## GB self-diffusion in hcp Ti (along the (11-21)[1-100] symmetric tilt GB)
r²SCAN results
remark: this method missed its lab check
migration barrier of the Ti vacancy (along [1-100]): 0.16 eV
migration barrier of the Ti vacancy (along [11-2-6]): 0.16 eV
migration barrier of the Ti self-interstitial (along [1-100]): 0.47 eV